At the rev-vdW-DF2 level, CH3I* on Ir(111) shows a d(I_ads–Ir_surf), shortest of 2.65 angstrom, a C-H bond length of the adsorbed species of 1.09 angstrom and a C-I bond length of the adsorbed species of 2.18 angstrom.